DFT results

clean (111)A surface of InP with 2×2 reconstruction, reaction PH2C(CH3)3(g) → PHC(CH3)3* + H* (dissociative adsorption; PHC(CH3)3 goes to the In atom and H to the P atom) at two bonded surface atoms (bare In and bare P), 1.80 nm² cell | r²SCAN+rVV10 | Bader partial charge of the reacting indium atom at the transition state 0.89 e | Bader partial charge of the reacting hydrogen atom at the transition state 0.03 e
clean InN(000-1)-2×2 with In adatoms, reaction N2H4(g) → NH2* + NH2* (dissociative adsorption; NH2 goes to the In adatom and NH2 to the N rest atom) at an adatom and the nearest rest atom (bare In and bare N), 1.30 nm² cell | r²SCAN+rVV10 | Bader partial charge of the reacting indium atom at the transition state 1.55 e